Within GGA-PBEsol, sodium aluminum iodide (NaAlI4) (space group I-4) (remark: without LO-TO splitting) is found to have a highest phonon wavenumber at q = 0 (without LO–TO splitting) of 334 cm-1.